Simulation summary

monoclinic HfO2 [P21/c], vacancy of Hf, net spin 1 μB at charge -3 and 0 μB at charge -4
functional: r²SCAN
remark: one charge is never the lowest (negative U); the host also self-traps holes; such energies were too low in their lab check
vertical photoionization energy for hole emission from charge state -3: 2.63 eV

beta-Si3N4 [P63/m], P on Si's site, net spin 1 μB at charge 0 and 0 μB at charge -1, in a metastable form at charge 0
functional: HISS
remark: one charge is never the lowest (negative U); it has rearranged away from the named sites; such values missed their lab check
E_abs for electron photoemission to the conduction band from q = -1 (vertical): 5.26 eV
vertical luminescence energy for valence-band hole capture, initial defect charge -1: 1.37 eV
vertical photoionization energy for hole emission from charge state 0: 6.59 eV